Relaxed structures from a DFT study of gaseous Zr(tBu)(OMe)3; name: (tert-butyl)trimethoxozirconium

They can include metastable forms and fragments. An ion may have rearranged or come apart. Learned potentials proposed many of the starting structures.

The neutral form of Zr(tBu)(OMe)3 (7 C, 18 H, 3 O and 1 Zr atoms, singlet), relaxed in ωB97X-D3(BJ):
29
pbc="F F F"
Zr 0.564 0.325 -0.405
C -0.73 -2.087 1.007
C -1.083 -0.615 0.77
C -2.379 -0.495 -0.039
C -1.209 0.131 2.103
H -1.522 -2.604 1.587
H 0.21 -2.197 1.574
H -0.612 -2.639 0.058
H -3.237 -0.944 0.502
H -2.305 -1.012 -1.012
H -2.641 0.559 -0.241
H -2.017 -0.298 2.731
H -1.446 1.199 1.955
H -0.277 0.075 2.693
C 0.714 -1.325 -3.285
O 0.597 -0.675 -2.056
H 0.687 -0.602 -4.119
H -0.117 -2.039 -3.424
H 1.663 -1.887 -3.345
C -0.266 3.517 -0.802
O 0.014 2.165 -0.601
H -1.177 3.808 -0.249
H -0.43 3.732 -1.873
H 0.567 4.15 -0.446
C 3.325 -0.051 1.405
O 2.127 0.079 0.701
H 3.166 -0.632 2.331
H 4.084 -0.576 0.798
H 3.728 0.938 1.685

The cation of Zr(tBu)(OMe)3 (7 C, 18 H, 3 O and 1 Zr atoms, charge +1, doublet), relaxed in ωB97X-D3(BJ):
29
pbc="F F F"
Zr 0.352 0.504 0.079
C -2.341 -0.814 0.202
C -1.053 -1.465 -0.225
C -0.801 -1.664 -1.693
C -0.34 -2.355 0.755
H -2.662 -0.017 -0.487
H -2.299 -0.423 1.232
H -3.143 -1.58 0.198
H 0.245 -1.93 -1.911
H -1.425 -2.509 -2.049
H -1.096 -0.79 -2.297
H 0.713 -2.53 0.481
H -0.831 -3.35 0.751
H -0.398 -1.98 1.789
C -0.721 2.984 -1.802
O -0.374 1.839 -1.046
H -1.631 2.775 -2.385
H 0.098 3.241 -2.492
H -0.912 3.834 -1.13
C 3.451 -0.2 -0.781
O 2.086 -0.032 -0.448
H 3.738 0.52 -1.563
H 3.613 -1.222 -1.158
H 4.077 -0.041 0.11
C 0.336 1.464 3.228
O 0.249 0.946 1.914
H -0.033 2.501 3.248
H -0.278 0.851 3.905
H 1.381 1.442 3.572

The anion of Zr(tBu)(OMe)3 (7 C, 18 H, 3 O and 1 Zr atoms, charge -1, doublet), relaxed in ωB97X-D3(BJ):
29
pbc="F F F"
Zr 0.469 -0.86 0.37
C -0.963 2.052 0.206
C -0.26 1.062 -0.721
C -1.269 0.482 -1.716
C 0.855 1.78 -1.481
H -1.79 1.576 0.76
H -1.386 2.92 -0.355
H -0.268 2.467 0.96
H -1.73 1.269 -2.358
H -0.799 -0.249 -2.401
H -2.099 -0.038 -1.204
H 1.619 2.187 -0.793
H 0.465 2.639 -2.077
H 1.379 1.102 -2.175
C 1.992 -1.9 -2.375
O 1.66 -1.337 -1.163
H 1.82 -1.197 -3.219
H 1.397 -2.815 -2.586
H 3.064 -2.191 -2.41
C -2.525 -1.25 1.74
O -1.228 -0.907 1.432
H -3.256 -0.526 1.317
H -2.694 -1.273 2.838
H -2.795 -2.253 1.345
C 1.663 -0.537 3.242
O 1.754 -0.955 1.921
H 2.252 -1.2 3.911
H 0.616 -0.539 3.612
H 2.057 0.493 3.379

The neutral form of Zr(tBu)(OMe)2 (6 C, 15 H, 2 O and 1 Zr atoms, doublet), relaxed in ωB97X-D3(BJ):
24
pbc="F F F"
Zr -0.213 -0.813 0.328
C -1.375 1.582 0.789
C -0.553 1.219 -0.45
C -1.492 0.676 -1.528
C 0.371 2.322 -0.928
H -0.76 2.072 1.56
H -1.838 0.682 1.278
H -2.248 2.225 0.567
H -0.965 0.492 -2.477
H -1.966 -0.301 -1.235
H -2.364 1.328 -1.725
H -0.181 3.227 -1.254
H 1.065 2.631 -0.129
H 0.981 1.984 -1.782
C 1.305 -0.94 3.275
O 0.589 -0.837 2.082
H 2.367 -0.679 3.118
H 0.891 -0.255 4.037
H 1.258 -1.968 3.676
C 1.045 -2.959 -1.867
O 0.433 -2.047 -1.006
H 1.015 -3.98 -1.448
H 0.533 -2.974 -2.846
H 2.103 -2.687 -2.037

The cation of Zr(tBu)(OMe)2 (6 C, 15 H, 2 O and 1 Zr atoms, charge +1, singlet), relaxed in ωB97X-D3(BJ):
24
pbc="F F F"
Zr -0.54 -0.904 0.381
C -1.442 1.535 0.815
C -0.619 1.078 -0.392
C -1.56 0.62 -1.51
C 0.496 2.014 -0.817
H -0.817 1.965 1.611
H -2.029 0.698 1.297
H -2.236 2.251 0.546
H -1.022 0.373 -2.436
H -2.158 -0.3 -1.24
H -2.352 1.355 -1.731
H 0.1 2.98 -1.177
H 1.175 2.223 0.024
H 1.091 1.573 -1.631
C 1.353 -0.803 3.065
O 0.448 -0.809 1.973
H 2.346 -1.132 2.724
H 1.424 0.214 3.476
H 0.99 -1.488 3.845
C 1.106 -2.723 -1.803
O 0.302 -1.95 -0.927
H 0.79 -3.776 -1.759
H 0.991 -2.35 -2.832
H 2.161 -2.646 -1.501

The anion of Zr(tBu)(OMe)2 (6 C, 15 H, 2 O and 1 Zr atoms, charge -1, singlet), relaxed in ωB97X-D3(BJ):
24
pbc="F F F"
Zr 0.808 -0.524 0.207
C -1.727 0.126 -1.575
C -1.082 0.685 -0.304
C -0.696 2.15 -0.523
C -2.071 0.591 0.861
H -2.015 -0.934 -1.454
H -1.039 0.176 -2.438
H -2.648 0.69 -1.852
H -1.59 2.774 -0.761
H 0.02 2.27 -1.355
H -0.22 2.588 0.373
H -1.638 0.983 1.799
H -2.378 -0.45 1.06
H -2.997 1.178 0.654
C 1.548 -2.998 -1.888
O 1.123 -1.941 -1.109
H 0.866 -3.161 -2.748
H 1.584 -3.943 -1.309
H 2.562 -2.817 -2.298
C 2.338 0.517 2.959
O 1.566 0.233 1.848
H 3.403 0.667 2.688
H 1.99 1.443 3.461
H 2.293 -0.302 3.705
